Within HSE06, HfCu4Zn (F-43m) is found to have a D(E) averaged from about 0.2 eV below to about 0.2 eV above E_F of 0.118 states/eV per atom.

Cu2Ge4VZr (P4mm, #99) (constrained to the NbVCu2Ge4 lattice) was studied in r2SCAN, where its D(E) averaged from about 0.2 eV below to about 0.2 eV above E_F equals 0.230 states/eV per atom.

Within LAK, ZrCu2Si2 (I4/mmm) is found to have a D(E) averaged from about 0.2 eV below to about 0.2 eV above E_F of 0.235 states/eV per atom.

AlBHfTi2 (P4/mmm, #123) was studied in BEEF-vdW, where its D(E) averaged from about 0.2 eV below to about 0.2 eV above E_F equals 0.602 states/eV per atom, its arithmetic mean of the Voigt and Reuss shear moduli equals 96.63 GPa, its Young's modulus E in the Hill approximation equals 232.3 GPa, its elastic modulus C11 equals 297.8 GPa, its elastic modulus C12 equals 48.91 GPa and its elastic modulus C13 equals 37.14 GPa.

MoRhZr2 (P4/mmm, #123) was studied in r2SCAN, where its D(E) averaged from about 0.2 eV below to about 0.2 eV above E_F equals 0.826 states/eV per atom, its mean magnitude of the group velocity on the Fermi surface equals 3.357 10⁵ m/s, its ħω_p (directional average) equals 4.577 eV, its unscreened plasma energy in the basal plane equals 4.710 eV, its c-axis Drude plasma frequency equals 4.301 eV and its mean ρ_0 × λ over crystal directions equals 10.74 10⁻¹⁶ Ω m².

Hf2SSe5W (P3m1, #156) was studied in HSE06, where its D(E) averaged from about 0.2 eV below to about 0.2 eV above E_F equals 0.168 states/eV per atom.

ordered Zr0.5Ti0.5Se2 (P2/m, #10) (-1.5% isotropic strain within the (100) plane) was studied in r2SCAN+D3(BJ), where its D(E) averaged from about 0.2 eV below to about 0.2 eV above E_F equals 0.119 states/eV per atom, its strain energy equals 4.778 meV per atom and its avg. in-plane stress (+ = tension) equals -2.133 GPa.

Within HSE06, Al3IrY3Zn2 (P-62m, #189) is found to have a D(E) averaged from about 0.2 eV below to about 0.2 eV above E_F of 0.633 states/eV per atom.